Relaxed structures from a DFT study of As on N's site at the perfect screw dislocation in BN (F-43m)

They can include metastable forms and reference structures, such as a clean host or a free molecule. Learned potentials proposed many of the starting structures, and made any amorphous part.

The defect in the perfect supercell (AsB288N287, charge -2), relaxed in r2SCAN:
576
Lattice="13.2641 -12.5055 0 13.2641 12.5055 0 0 0 10.2107" pbc="T T T"
N 13.272 -10.936 0.001
B 14.742 -10.419 0.001
N 14.739 -8.856 0
N 10.317 -8.85 0.001
B 11.792 -8.331 0
B 16.21 -8.339 0
N 7.368 -6.768 0
N 11.789 -6.77 0
N 16.206 -6.776 0.001
B 13.262 -6.251 0
B 17.677 -6.261 0.001
B 8.841 -6.249 0
N 8.842 -4.688 0
N 13.26 -4.689 0
N 17.673 -4.695 0.003
B 5.896 -4.166 0
B 10.315 -4.168 0
B 14.731 -4.168 0
B 19.143 -4.18 0.009
N 5.898 -2.604 0
N 10.314 -2.606 0
N 14.728 -2.605 0
N 19.089 -2.597 0.045
N 23.658 -2.6 0.033
B 2.955 -2.083 0
B 7.37 -2.084 0
B 11.786 -2.085 0
B 16.196 -2.082 0.003
N 2.953 -0.52 0
N 7.37 -0.523 0
N 11.788 -0.523 0
N 16.203 -0.518 0.001
N 20.604 -0.456 0.044
N 25.076 -0.51 0.005
B 0.013 0.007 0.003
B 4.425 0 0
B 8.843 -0.003 0
B 13.261 -0.001 0
B 17.676 0.007 0.004
B 22.113 0.02 0.01
N 4.423 1.561 0
N 8.844 1.557 0
N 13.263 1.562 0
N 17.68 1.571 0.001
N 22.108 1.578 0.003
B 5.895 2.079 0
B 10.318 2.077 0
B 14.736 2.086 0
B 19.152 2.099 0.002
B 23.586 2.097 0.001
N 5.893 3.638 0.001
N 10.32 3.636 0.001
N 14.737 3.649 -0.001
N 19.155 3.658 0
B 7.368 4.155 0.003
B 11.792 4.163 0
B 16.21 4.172 -0.001
B 20.631 4.176 0
N 7.367 5.709 0.005
N 11.795 5.726 0.001
N 16.212 5.735 -0.001
B 8.858 6.208 0.022
B 13.268 6.252 0
B 17.685 6.258 0
N 8.865 7.741 0.032
N 13.271 7.815 0.001
N 17.687 7.819 0
B 10.336 8.324 0.005
B 14.745 8.339 0
N 14.75 9.902 0.002
B 11.837 10.423 0.022
B 20.509 -1.995 0.205
B 12.531 -10.418 1.277
N 12.528 -8.855 1.277
N 16.949 -8.859 1.276
B 9.579 -8.331 1.277
B 14.001 -8.336 1.277
N 9.578 -6.769 1.277
N 13.998 -6.773 1.277
N 18.42 -6.778 1.277
B 11.052 -6.25 1.277
B 15.47 -6.254 1.277
B 6.631 -6.248 1.276
N 6.632 -4.687 1.276
N 11.051 -4.689 1.276
N 15.466 -4.691 1.278
N 19.893 -4.694 1.278
B 8.106 -4.167 1.276
B 12.523 -4.168 1.276
B 16.936 -4.17 1.28
B 21.368 -4.181 1.29
N 3.691 -2.604 1.277
N 8.106 -2.605 1.276
N 12.521 -2.606 1.276
N 16.917 -2.603 1.29
N 21.362 -2.598 1.348
B 5.162 -2.083 1.276
B 9.578 -2.085 1.276
B 13.992 -2.084 1.277
B 18.375 -2.081 1.299
B 22.856 -2.077 1.29
N 0.748 -0.518 1.279
N 5.162 -0.521 1.276
N 9.579 -0.524 1.276
N 13.995 -0.521 1.276
N 18.404 -0.507 1.286
N 22.847 -0.515 1.279
B 2.218 0.002 1.278
B 6.634 -0.002 1.276
B 11.053 -0.003 1.276
B 15.468 0.002 1.277
B 19.878 0.044 1.298
B 24.327 0.006 1.278
N 2.215 1.565 1.277
N 6.634 1.559 1.277
N 11.054 1.558 1.276
N 15.471 1.566 1.276
N 19.884 1.593 1.289
N 24.32 1.569 1.277
B 3.687 2.084 1.277
B 8.107 2.078 1.277
B 12.527 2.081 1.276
B 16.944 2.09 1.277
B 21.367 2.098 1.28
N 8.108 3.636 1.279
N 12.529 3.644 1.276
N 16.946 3.653 1.276
N 21.368 3.657 1.278
B 5.158 4.164 1.276
B 9.586 4.151 1.283
B 14.002 4.168 1.276
B 18.419 4.177 1.277
N 9.591 5.703 1.289
N 14.004 5.731 1.276
N 18.421 5.738 1.276
B 6.631 6.243 1.277
B 11.061 6.242 1.281
B 15.477 6.255 1.276
N 11.065 7.809 1.281
N 15.479 7.817 1.276
B 12.54 8.334 1.281
B 16.952 8.34 1.276
N 12.558 9.901 1.289
B 14.02 10.423 1.283
N 13.267 -10.94 2.553
B 14.74 -10.42 2.553
N 10.316 -8.854 2.553
N 14.738 -8.857 2.553
B 11.79 -8.335 2.553
B 16.211 -8.337 2.553
N 7.368 -6.768 2.553
N 11.788 -6.772 2.553
N 16.209 -6.774 2.553
B 13.261 -6.252 2.553
B 17.682 -6.254 2.553
B 8.841 -6.249 2.553
N 8.842 -4.688 2.553
N 13.258 -4.69 2.553
N 17.679 -4.69 2.553
B 5.897 -4.165 2.552
B 10.314 -4.168 2.553
B 14.729 -4.169 2.554
B 19.152 -4.167 2.556
N 5.898 -2.604 2.552
N 10.314 -2.606 2.552
N 14.723 -2.605 2.555
N 19.143 -2.602 2.563
N 23.591 -2.605 2.557
B 2.957 -2.082 2.554
B 7.37 -2.084 2.552
B 11.785 -2.085 2.553
B 16.19 -2.082 2.558
B 20.629 -2.081 2.586
N 2.954 -0.52 2.553
N 7.371 -0.523 2.553
N 11.788 -0.524 2.552
N 16.199 -0.516 2.555
N 20.625 -0.506 2.563
N 25.061 -0.519 2.554
B 0.006 0.002 2.553
B 4.425 0.001 2.553
B 8.844 -0.003 2.553
B 13.259 0 2.552
B 17.672 0.01 2.557
B 22.104 0.008 2.557
N 4.424 1.563 2.553
N 8.845 1.558 2.553
N 13.262 1.562 2.552
N 17.677 1.574 2.555
N 22.105 1.571 2.554
B 5.897 2.082 2.553
B 10.319 2.076 2.554
B 14.735 2.086 2.552
B 19.15 2.104 2.558
B 23.58 2.089 2.553
N 5.896 3.645 2.553
N 10.322 3.635 2.556
N 14.737 3.649 2.552
N 19.154 3.662 2.555
B 7.37 4.162 2.553
B 11.794 4.163 2.554
B 16.21 4.173 2.552
B 20.63 4.177 2.553
N 7.371 5.726 2.553
N 11.797 5.726 2.554
N 16.212 5.735 2.552
B 8.847 6.242 2.556
B 13.269 6.25 2.553
B 17.685 6.258 2.552
N 8.847 7.808 2.557
N 13.273 7.814 2.554
N 17.688 7.819 2.552
B 10.322 8.334 2.554
B 14.746 8.338 2.554
N 14.752 9.901 2.556
B 11.803 10.423 2.557
B 12.529 -10.419 3.829
N 12.527 -8.857 3.829
N 16.949 -8.858 3.829
B 9.578 -8.333 3.829
B 14.001 -8.336 3.829
N 9.578 -6.771 3.829
N 13.998 -6.774 3.829
N 18.422 -6.775 3.828
B 11.051 -6.252 3.829
B 15.472 -6.253 3.829
B 6.631 -6.247 3.829
N 6.632 -4.686 3.829
N 11.05 -4.689 3.829
N 15.468 -4.69 3.829
N 19.894 -4.691 3.828
B 8.105 -4.167 3.829
B 12.522 -4.169 3.829
B 16.941 -4.167 3.829
B 21.371 -4.173 3.828
N 3.693 -2.603 3.829
N 8.106 -2.605 3.829
N 12.519 -2.606 3.829
N 16.932 -2.603 3.829
N 21.369 -2.604 3.829
B 5.163 -2.083 3.829
B 9.579 -2.085 3.829
B 13.988 -2.084 3.829
B 18.407 -2.081 3.828
B 22.849 -2.083 3.829
N 0.743 -0.52 3.829
N 5.162 -0.521 3.829
N 9.58 -0.524 3.829
N 13.993 -0.52 3.829
N 18.411 -0.512 3.829
N 22.845 -0.518 3.829
B 2.216 0.002 3.829
B 6.635 -0.001 3.829
B 11.053 -0.004 3.829
B 15.465 0.004 3.829
B 19.888 0.014 3.829
B 24.321 0.002 3.829
N 2.214 1.564 3.829
N 6.634 1.561 3.829
N 11.055 1.556 3.829
N 15.469 1.568 3.829
N 19.888 1.578 3.829
N 24.318 1.566 3.829
B 3.687 2.084 3.829
B 8.108 2.079 3.829
B 12.528 2.081 3.829
B 16.942 2.093 3.829
B 21.366 2.092 3.829
N 8.108 3.642 3.829
N 12.53 3.643 3.829
N 16.945 3.655 3.829
N 21.367 3.655 3.829
B 5.159 4.167 3.828
B 9.584 4.159 3.829
B 14.003 4.168 3.829
B 18.418 4.181 3.829
N 9.585 5.723 3.829
N 14.005 5.731 3.829
N 18.42 5.74 3.829
B 6.633 6.25 3.829
B 11.059 6.247 3.829
B 15.478 6.254 3.829
N 11.06 7.812 3.829
N 15.481 7.817 3.829
B 12.535 8.335 3.829
B 16.953 8.34 3.829
N 12.538 9.9 3.829
B 14.012 10.422 3.829
N 13.267 -10.94 5.105
B 14.74 -10.42 5.105
N 10.316 -8.854 5.105
N 14.738 -8.857 5.105
B 11.789 -8.335 5.105
B 16.211 -8.337 5.105
N 7.367 -6.768 5.105
N 11.788 -6.772 5.105
N 16.209 -6.774 5.105
B 13.261 -6.252 5.105
B 17.683 -6.254 5.104
B 8.841 -6.249 5.105
N 8.841 -4.688 5.105
N 13.258 -4.69 5.105
N 17.679 -4.69 5.104
B 5.896 -4.166 5.105
B 10.314 -4.168 5.105
B 14.729 -4.169 5.104
B 19.152 -4.167 5.101
N 5.898 -2.604 5.105
N 10.314 -2.606 5.105
N 14.723 -2.605 5.102
N 19.143 -2.602 5.095
N 23.591 -2.605 5.1
B 2.957 -2.083 5.103
B 7.37 -2.084 5.105
B 11.785 -2.086 5.105
B 16.191 -2.082 5.099
B 20.629 -2.081 5.072
N 2.954 -0.52 5.104
N 7.371 -0.523 5.105
N 11.788 -0.524 5.105
N 16.199 -0.516 5.102
N 20.625 -0.506 5.095
N 25.06 -0.519 5.104
B 0.006 0.002 5.105
B 4.426 0.001 5.105
B 8.843 -0.003 5.105
B 13.259 0 5.105
B 17.672 0.01 5.101
B 22.103 0.007 5.102
N 4.424 1.563 5.105
N 8.845 1.558 5.104
N 13.262 1.562 5.105
N 17.677 1.574 5.102
N 22.105 1.571 5.104
B 5.897 2.082 5.104
B 10.319 2.077 5.104
B 14.735 2.086 5.105
B 19.15 2.104 5.099
B 23.58 2.089 5.105
N 5.896 3.644 5.104
N 10.322 3.635 5.102
N 14.737 3.649 5.105
N 19.153 3.662 5.102
B 7.371 4.163 5.104
B 11.794 4.163 5.104
B 16.21 4.173 5.105
B 20.63 4.178 5.104
N 7.371 5.726 5.103
N 11.797 5.726 5.103
N 16.212 5.735 5.105
B 8.847 6.241 5.101
B 13.269 6.251 5.104
B 17.685 6.259 5.105
N 8.847 7.808 5.1
N 13.273 7.814 5.103
N 17.688 7.819 5.105
B 10.322 8.334 5.103
B 14.746 8.338 5.104
N 14.752 9.901 5.102
B 11.803 10.422 5.101
N 21.361 -2.599 6.309
B 12.531 -10.418 6.381
N 12.527 -8.855 6.381
N 16.949 -8.859 6.381
B 9.579 -8.331 6.381
B 14.001 -8.336 6.381
N 9.578 -6.769 6.381
N 13.998 -6.774 6.381
N 18.42 -6.778 6.38
B 11.052 -6.25 6.381
B 15.47 -6.254 6.38
B 6.631 -6.248 6.381
N 6.632 -4.687 6.382
N 11.051 -4.689 6.381
N 15.466 -4.691 6.38
N 19.892 -4.694 6.378
B 8.106 -4.167 6.382
B 12.523 -4.168 6.381
B 16.936 -4.17 6.377
B 21.368 -4.181 6.368
N 3.691 -2.604 6.381
N 8.106 -2.605 6.382
N 12.521 -2.606 6.382
N 16.917 -2.603 6.368
B 5.162 -2.083 6.381
B 9.578 -2.085 6.382
B 13.992 -2.084 6.381
B 18.375 -2.081 6.359
B 22.856 -2.077 6.368
N 0.748 -0.518 6.379
N 5.162 -0.521 6.381
N 9.579 -0.524 6.381
N 13.995 -0.521 6.381
N 18.403 -0.507 6.371
N 22.847 -0.515 6.379
B 2.218 0.002 6.38
B 6.634 -0.002 6.381
B 11.053 -0.003 6.382
B 15.468 0.002 6.38
B 19.878 0.044 6.359
B 24.326 0.005 6.381
N 2.215 1.565 6.381
N 6.634 1.559 6.38
N 11.054 1.558 6.381
N 15.471 1.566 6.381
N 19.884 1.593 6.368
N 24.32 1.569 6.381
B 3.687 2.083 6.381
B 8.107 2.078 6.38
B 12.527 2.081 6.381
B 16.944 2.09 6.38
B 21.367 2.098 6.378
N 8.108 3.636 6.378
N 12.529 3.644 6.381
N 16.946 3.653 6.381
N 21.368 3.657 6.38
B 5.158 4.164 6.381
B 9.586 4.151 6.374
B 14.002 4.168 6.381
B 18.419 4.177 6.381
N 9.591 5.703 6.368
N 14.004 5.731 6.381
N 18.421 5.738 6.381
B 6.631 6.243 6.38
B 11.062 6.243 6.377
B 15.477 6.255 6.381
N 11.065 7.809 6.376
N 15.479 7.817 6.381
B 12.541 8.335 6.377
B 16.952 8.34 6.381
N 12.559 9.901 6.368
B 14.02 10.423 6.375
B 20.509 -1.996 7.452
B 19.143 -4.18 7.648
N 19.089 -2.598 7.613
N 23.659 -2.6 7.626
N 20.603 -0.456 7.612
B 22.113 0.021 7.648
B 8.858 6.209 7.635
N 8.864 7.742 7.625
B 11.838 10.423 7.635
N 13.272 -10.936 7.657
B 14.742 -10.419 7.657
N 14.739 -8.857 7.657
N 10.317 -8.85 7.657
B 11.791 -8.331 7.658
B 16.21 -8.339 7.657
N 7.368 -6.768 7.658
N 11.789 -6.77 7.657
N 16.206 -6.776 7.657
B 13.262 -6.251 7.657
B 17.677 -6.261 7.656
B 8.842 -6.249 7.658
N 8.842 -4.688 7.658
N 13.26 -4.689 7.658
N 17.673 -4.695 7.654
B 5.896 -4.166 7.658
B 10.314 -4.168 7.658
B 14.731 -4.168 7.657
N 5.898 -2.604 7.658
N 10.314 -2.606 7.658
N 14.728 -2.605 7.657
B 2.955 -2.083 7.657
B 7.37 -2.084 7.658
B 11.786 -2.085 7.658
B 16.197 -2.082 7.655
N 2.953 -0.52 7.657
N 7.37 -0.523 7.658
N 11.788 -0.523 7.658
N 16.203 -0.518 7.657
N 25.075 -0.51 7.653
B 0.013 0.007 7.655
B 4.424 0 7.657
B 8.843 -0.003 7.658
B 13.261 -0.001 7.658
B 17.676 0.007 7.653
N 4.423 1.561 7.657
N 8.844 1.557 7.657
N 13.263 1.562 7.658
N 17.68 1.571 7.657
N 22.108 1.578 7.655
B 5.896 2.079 7.657
B 10.318 2.077 7.657
B 14.736 2.086 7.658
B 19.153 2.099 7.655
B 23.585 2.097 7.656
N 5.893 3.638 7.657
N 10.32 3.636 7.656
N 14.737 3.649 7.658
N 19.156 3.658 7.657
B 7.368 4.154 7.655
B 11.792 4.163 7.657
B 16.21 4.172 7.658
B 20.631 4.176 7.657
N 7.367 5.709 7.652
N 11.795 5.726 7.656
N 16.212 5.735 7.658
B 13.268 6.252 7.657
B 17.685 6.258 7.658
N 13.271 7.815 7.656
N 17.687 7.819 7.658
B 10.336 8.324 7.652
B 14.745 8.339 7.657
N 14.75 9.902 7.656
B 12.538 -10.406 8.934
N 16.944 -8.866 8.934
N 12.532 -8.848 8.934
B 9.58 -8.331 8.934
B 14.003 -8.333 8.934
N 9.578 -6.77 8.934
N 14 -6.771 8.934
N 18.405 -6.8 8.934
B 11.052 -6.25 8.934
B 15.471 -6.253 8.934
B 6.631 -6.248 8.934
N 19.856 -4.763 8.933
N 6.632 -4.687 8.934
N 11.051 -4.688 8.934
N 15.469 -4.69 8.934
B 21.371 -4.426 8.934
B 8.105 -4.167 8.934
B 12.524 -4.168 8.934
B 16.94 -4.17 8.934
N 3.69 -2.604 8.934
N 8.106 -2.605 8.934
N 12.522 -2.606 8.934
N 16.932 -2.604 8.934
As 21.371 -2.605 8.934
B 5.162 -2.083 8.934
B 9.579 -2.085 8.934
B 13.994 -2.084 8.934
B 18.398 -2.076 8.934
B 23.088 -1.997 8.935
N 0.748 -0.518 8.934
N 5.161 -0.522 8.934
N 9.579 -0.524 8.934
N 13.996 -0.521 8.934
N 18.413 -0.514 8.934
N 22.9 -0.457 8.935
B 2.217 0.001 8.934
B 6.634 -0.002 8.934
B 11.053 -0.003 8.934
B 15.469 0.002 8.934
B 19.881 0.021 8.934
B 24.35 0.042 8.934
N 2.214 1.563 8.934
N 6.633 1.558 8.934
N 11.054 1.558 8.934
N 15.472 1.565 8.934
N 19.89 1.579 8.934
N 24.337 1.59 8.934
B 3.684 2.081 8.934
B 8.107 2.077 8.934
B 12.527 2.082 8.934
B 16.945 2.089 8.934
B 21.369 2.094 8.934
N 8.107 3.636 8.934
N 12.529 3.644 8.934
N 16.946 3.652 8.934
N 21.369 3.655 8.934
B 5.15 4.153 8.934
B 9.585 4.154 8.934
B 14.002 4.168 8.934
B 18.42 4.176 8.934
N 9.588 5.708 8.934
N 14.003 5.732 8.934
N 18.421 5.737 8.934
B 6.605 6.209 8.934
B 11.058 6.242 8.934
B 15.477 6.255 8.934
N 11.062 7.811 8.934
N 15.479 7.818 8.934
B 12.539 8.337 8.934
B 16.952 8.34 8.934
N 12.553 9.901 8.934
B 14.017 10.423 8.934
